Within r2SCAN, a H–Ag defect pair (H_i–Ag_Cd) in zinc blende CdTe (net charge 0 e) is found to have a QTAIM charge of a single Te atom 2.7 Å away from the defect centre of -0.14 e, an average Bader charge of 3 Te atoms 3.0 Å from the defect center of -0.53 e, an average Bader charge of 3 Cd atoms 4.4 Å from the defect center of 0.59 e, an average Bader charge of 4 Cd atoms 4.7 Å from the defect center of 0.59 e and an average Bader charge of 3 Cd atoms 5.0 Å from the defect center of 0.59 e.